First-principles data

compound  space group  case  method  remark  surface energy [J/m²]
NbZr₄C₄  I4/m  (0 0 1) face, film thickness 7.0 Å  HSE12s  doubtful: it includes the strain energy of another functional's geometry  1.78
Ta₂NbV₂C₅  I4/mmm  (1 1 0) face, film thickness 6.5 Å  HSE06  doubtful: it includes the strain energy of another functional's geometry  1.42
GaNiRhMn  F-43m  (1 1 0) face, film thickness 8.3 Å  HSE03  doubtful: it includes the strain energy of another functional's geometry  1.72
SnGa₂CdO₆  C2/c  (0 0 1) face, film thickness 8.3 Å  r2SCAN  -  1.18